Computed values

1. amorphous SiO2 with 4.1 OH per nm², band of the bend of CH bonded to two C and Ru (the 3rd highest in wavenumber of 3 such; 5 modes per cell) at the reacting site before the step O-H* + O-Ru(EtCp)* → (O)2Ru* + EtCpH (earlier: Ru(EtCp)(dmpd) binds at O-H and loses dmpd as Hdmpd; dmpd = 2,4-dimethylpentadienyl), 1.5 nm² cell: r2SCAN+rVV10 (remark: not checked against measurements; one small patch, and a learned potential made the glass) infrared intensity I⊥ (per cell, field perpendicular to the surface plane) 8.4 km/mol
2. β-Si3N4(0001) with 6.0 NH2 and 6.0 NH per nm², band of the bend of NH bonded to two Si (mixed with the rock of BH2 bonded to B and N; the 3rd highest in wavenumber of 3 such; one mode per cell) at the reacting site after the step N-H* + B2H6 → N-B2H5* + H2, 1.5 nm² cell: DFT (PBEsol) (remark: not checked against measurements; the product may have lower forms; rough, from few k-points) IIR per cell (in-plane, x + y) 59 km/mol